DFT results

## wurtzite ZnO in P63mc, +2.4% biaxial strain in the (10-10) plane, other dimensions held
PET-OMat-S+D3(BJ) (machine-learned potential) results
elastic strain energy: 12.34 meV per atom
mean in-plane normal stress in the tension-positive convention: 6.477 GPa

## ZrO2 in P42/nmc, +1.5% shear strain between [100] and [001]
DFT (PBEsol) results
elastic strain energy: 0.246 meV per atom
shear stress: 0.493 GPa

## Sr2CaBi2 in Cmc21, +1% biaxial strain in the (001) plane
r2SCAN meta-GGA results
remark: doubtful: it relaxed to a cell whose proportions differ from the given one's by over 8%
elastic strain energy: 0.972 meV per atom
mean in-plane normal stress in the tension-positive convention: 0.387 GPa

## tetragonal SiS2 in I-42d, #122, +3.6% shear strain between [110] and [001]
PBEsol+D3(BJ) results
elastic strain energy: 3.579 meV per atom
shear stress: 1.570 GPa

## InGa3Tl4Se8 in P3m1, +1% biaxial strain in the (0001) plane
rev-vdW-DF2 results
elastic strain energy: 1.124 meV per atom
mean in-plane normal stress in the tension-positive convention: 0.669 GPa

## Ga7N2P2As3 in R3m, +3.6% shear strain between [0001] and [1-100]
r2SCAN meta-GGA results
elastic strain energy: 3.648 meV per atom
shear stress: 1.762 GPa

## fergusonite GdNbO4, +2% uniaxial strain along [010], other dimensions held
PET-OMat-S (machine-learned potential) results
elastic strain energy: 3.006 meV per atom
tension-positive uniaxial stress: 3.506 GPa

## rhombohedral CuGaSi2O6 in R3, #146, -1% biaxial strain in the (0001) plane
SevenNet-l3i5 (machine-learned potential) results
elastic strain energy: 2.715 meV per atom
mean in-plane normal stress in the tension-positive convention: -4.828 GPa